Computed values

crystal	symmetry	method	mass per unit volume [g/cc]	energy above the convex hull of competing phases [meV/atom]	cohesive energy per atom [eV/atom]
calcium-ferrite-type CaGa2O4	Pnma	DFT (r2SCAN)	5.63	8	5.18
KSbO3 (potassium metaantimonate)	R-3	DFT (r2SCAN)	4.50	6	4.16